{"compound": "Y2Au2In", "space_group": "P4/mbm", "system": "neutral Y interstitial, 30-atom cell, from the pure elements", "method": "PBEsol", "defect formation energy [eV]": 1.35}
{"compound": "Zr3V2Ge3", "space_group": "No. 193", "system": "neutral vanadium vacancy, 32-atom supercell, referenced to the pure elements", "method": "PET-OMat-S (machine-learned potential)", "defect formation energy [eV]": 2.14}
{"compound": "ScZrRu2", "space_group": "Fm-3m", "system": "neutral Ru vacancy, 32-atom cell, from the pure elements", "method": "r2SCAN", "defect formation energy [eV]": 2.08}
{"compound": "Ti5NbC3N3", "space_group": "No. 156", "system": "neutral N vacancy (site 2 of 3), 48-atom supercell, referenced to the pure elements", "method": "r2SCAN", "remark": "doubtful", "defect formation energy [eV]": 2.12}